Crystal  Symmetry  Case  Theory  Result
Ga₄Cu₃La  No. 123  -  rev-vdW-DF2  density of states within about 0.4 eV of the Fermi level 0.442 states/eV per atom
CoNi  Pnma  (001) surface, 9.9 Å film  AM05  net moment 1.21 μB/atom